Calculated properties

At the DD-PBE0 on HSE06 geometries level, substitutional Co on the Ti site (Co_Ti) in rutile titanium dioxide (#136) (charge -2, spin 3/2, about D2h symmetry, nucleus: Co with 6 O at 2.05 to 2.08 Å, part of the defect and with the most spin) (remark: not checked against measurements) shows a ⁵⁹Co NQCC of -103 MHz.